Within r²SCAN, AgBS2 (001) in C2/c (6.9 Å thick film) is found to have a mean nearest-neighbour (NN) spacing of 1.964 Å, a film thickness t from the outermost nuclear positions of 6.094 Å and a shortest nearest-neighbor distance of 1.735 Å.